Benchmark for Chevrel-phase LiMo6Se8

Band gap
- calculated, r²SCAN: 0.00 eV
- calculated, revPBE: 0.00 eV
- calculated, vdW-DF-cx: 0.00 eV
- calculated, GGA-PBEsol: 0.00 eV
- calculated, GGA-PBE: 0.00 eV
- calculated, GFN1-xTB (tight binding): 0.00 eV
- experiment: 0 eV (a metal, no gap)